DFT results

(100)-oriented tetragonal thulium indium silicide Tm2InSi2 surface [P4/mbm] by r2SCAN → surface energy 1.05 J/m²
(111)-oriented tetragonal silver bismuth sulfide surface [P4/mmm] by r2SCAN+rVV10 (remark: perhaps lowered by a distortion) → surface energy 0.42 J/m²
NaLaSb2O7 [Imma], (112) surface by r2SCAN → surface energy 1.36 J/m²
hexagonal IrBe3 intermetallic [P63/mmc], (0001) facet by r2SCAN → surface energy 1.70 J/m²
MnPtSb [F-43m], (331) surface by r2SCAN → surface energy 1.13 J/m²
(310)-oriented monoclinic Na6LiAl3Ge2O12 surface [Pc] by r2SCAN (remark: may be polar) → surface energy 1.14 J/m²
(021)-oriented orthorhombic titanium nitride Ti4N3 surface [Cmmm] by r2SCAN → surface energy 1.69 J/m²
(011)-oriented orthorhombic ThH2S surface [Pmmn] by r2SCAN → surface energy 0.75 J/m²